Simulation summary

With GAM, we obtain for HfTiSnSe3S3 (space group Cm) (remark: doubtful: it includes the strain energy of another functional's geometry) an alloy formation enthalpy from the Cm parent compounds HfTiSnS₆ and HfTiSnSe₆ of 14.57 meV atom⁻¹.
With rev-vdW-DF2, we obtain for HfTiSnSe2S4 (space group Cm) an alloy formation enthalpy from the Cm parent compounds HfTiSnS₆ and HfTiSnSe₆ of -19.11 meV atom⁻¹.